Simulation summary

Calculations on the (110) surface of KI (Pm-3m) (6.1 Å film) with PBEsol+D3 yield an ionization potential of 5.16 eV. Experiment gives KI (Fm-3m) an ionisation energy of 7.3 eV (photoemission threshold).